formula  system  method  remark  e²Qq/h of ¹¹⁵In [MHz]  Voronoi atomic spin population ρ [electrons]
bixbyite indium oxide  Ga incorporated on the In sublattice next to N incorporated on the O sublattice (GaIn–NO), charge +3, spin 1, on the In site with 6 O at a mean 2.19 Å, about C1 symmetry, nucleus: In with 6 O at 2.09 to 2.48 Å, 3.36 Å from the atom with the most spin  PBEsol on HSE06 geometries  the ground state is unsure  280  0.009